DFT results

[r2SCAN] trigonal ZnSiN2 (zinc silicon nitride) [P3m1, No. 156]: calculated bandgap = 0.83 eV
[PBEsol] rhombohedral AlY3O6 [R3, No. 146], -3.6% strain applied along the [11-20] axis: calculated bandgap = 4.66 eV